Calculated properties

According to PBE, the (11-20) surface of gamma-MoC (P-6m2) (7.3 Å film) has a mean distance to the nearest neighbour of 2.116 Å, a distance between the film's outermost nuclei of 5.641 Å and a shortest distance between two atoms of 2.029 Å.
At the rSCAN level, the (0001) surface of alpha-Ga2O3 (R-3c) (13.5 Å film) shows an electron affinity of 3.86 eV. Experimentally, Ga2O3 (C2/m) has an electron affinity of 4 eV (approximate).
At the PBE level, Ag2ZnSiSe4 (I-4) shows an electron effective mass of 0.10 electron masses.
According to LDA, a Sn-for-Al substitution in NiAl (nickel monoaluminide) (R-3m, No. 166) (substituted fraction x = 1/16) (remark: doubtful: it includes the strain energy of another functional's geometry) has a substitution energy of 1.59 eV.